{"formula": "ZnMgO2", "sg": "P3m1", "case": "under biaxial strain of -0.8% in the (0001) plane", "xc": "PBE", "directional harmonic mean hole mass ⟨1/mh*⟩⁻¹ [m0]": 0.976, "energy relative to the unstrained structure [meV/atom]": 1.073, "direction-averaged in-plane stress σip (positive for tension) [GPa]": -1.651}
{"formula": "Ta2BaLi2O7", "sg": "I4/mmm", "case": "-1.5% uniaxial deformation along [110]", "xc": "PBEsol", "remark": "doubtful", "directional harmonic mean hole mass ⟨1/mh*⟩⁻¹ [m0]": 1.371}
{"formula": "CoRh2O4", "sg": "Fd-3m", "xc": "r2SCAN", "remark": "doubtful", "directional harmonic mean hole mass ⟨1/mh*⟩⁻¹ [m0]": 1.636}
{"formula": "cubic Na3SbS4", "xc": "r2SCAN", "directional harmonic mean hole mass ⟨1/mh*⟩⁻¹ [m0]": 0.997}
{"formula": "6H-SiC", "case": "under biaxial strain of -0.8% in the (0001) plane", "xc": "GFN1-xTB (tight binding)", "directional harmonic mean hole mass ⟨1/mh*⟩⁻¹ [m0]": 1.018, "energy relative to the unstrained structure [meV/atom]": 2.250, "direction-averaged in-plane stress σip (positive for tension) [GPa]": -4.045, "experiment": "SiC (6H, P63mc): hole mass = 1 m_e (p-type, Hall measurements)"}
{"formula": "CsGeI2Br", "sg": "Pmmm", "case": "+2% biaxial strain in the (001) plane", "xc": "r2SCAN", "directional harmonic mean hole mass ⟨1/mh*⟩⁻¹ [m0]": 0.381, "energy relative to the unstrained structure [meV/atom]": 3.958, "direction-averaged in-plane stress σip (positive for tension) [GPa]": 0.802}
{"formula": "Sn2CaBaO6", "sg": "I-42m", "xc": "PBEsol", "remark": "doubtful", "directional harmonic mean hole mass ⟨1/mh*⟩⁻¹ [m0]": 1.410}
{"formula": "BiLiSeTe", "sg": "Pmn21", "case": "+2% uniaxial deformation along [001]", "xc": "GLLB-SC", "directional harmonic mean hole mass ⟨1/mh*⟩⁻¹ [m0]": 0.716}
{"formula": "ZrHfO4", "sg": "Pc", "case": "under biaxial strain of -4.5% in the (001) plane", "xc": "BLYP", "remark": "doubtful", "directional harmonic mean hole mass ⟨1/mh*⟩⁻¹ [m0]": 1.374}
{"formula": "SnO", "case": "2D sheet", "xc": "PBEsol", "remark": "doubtful", "directional harmonic mean hole mass ⟨1/mh*⟩⁻¹ [m0]": 4.702}
{"formula": "nitratine (NaNO3)", "sg": "R-3c", "case": "uniaxial strain ∥ [11-20]: +1%, transverse dimensions constant", "xc": "PBE", "remark": "doubtful", "directional harmonic mean hole mass ⟨1/mh*⟩⁻¹ [m0]": 7.285}
{"formula": "Ge4S3Se5", "sg": "C2", "case": "ε_biax = +2% in the (001) plane, all other strains zero", "xc": "r2SCAN", "directional harmonic mean hole mass ⟨1/mh*⟩⁻¹ [m0]": 1.686}
{"formula": "Ti2Si3C5", "sg": "P3m1", "case": "P = 4 GPa", "xc": "r2SCAN", "directional harmonic mean hole mass ⟨1/mh*⟩⁻¹ [m0]": 1.469}
{"formula": "Cd6S5Se", "sg": "P3m1", "xc": "TASK", "directional harmonic mean hole mass ⟨1/mh*⟩⁻¹ [m0]": 0.533}
{"formula": "h-BN", "sg": "P63/mmc", "case": "+3% uniaxial strain along [0001]", "xc": "LDA", "remark": "doubtful", "directional harmonic mean hole mass ⟨1/mh*⟩⁻¹ [m0]": 0.987}
{"formula": "HfSn3O8", "sg": "P-42m", "case": "at 6 GPa", "xc": "revPBE", "remark": "doubtful", "directional harmonic mean hole mass ⟨1/mh*⟩⁻¹ [m0]": 1.445}